{"compound": "low-density amorphous InGaZnO4 (4.75 g/cm³)", "system": "O atom (bonded to 3 In and 1 Ga; 3.59 Å from the defect) at interstitial H (charge -1; as a hydroxyl; nearest metals In at 2.7 Å, In at 2.8 Å, In at 2.8 Å, Ga at 2.8 Å and Ga at 2.9 Å)", "method": "r2SCAN meta-GGA", "remark": "such values missed their lab check; a learned potential made the glass; it may ionize in a larger cell; metals trap two of the electrons, and in HSE06 such forms are almost never as stable as charge +1; includes a lasting rearrangement of the glass; the sign means little, as η is near 1", "quadrupole coupling C_Q of ¹⁷O [MHz]": 0.82, "field-gradient asymmetry η": 0.93}